Measurements on unstrained Ag2O (Pn-3m) find a band gap of 1.2 eV (300 K). cubic silver oxide (-1.6% biaxial strain in the (001) plane) was studied in LAK, where its calculated bandgap energy equals 0.32 eV.
Na2TiMoO6 (space group R3) was studied in HSEsol, where its calculated bandgap energy equals 3.32 eV.
Ru$_{2}$PtCoSi$_{4}$ (space group No. 6) was studied in PW91, where its calculated bandgap energy equals 0.00 eV.
Ga3PAs2 (space group P3m1) was studied in GW (G0W0@PBE), where its calculated bandgap energy equals 0.95 eV.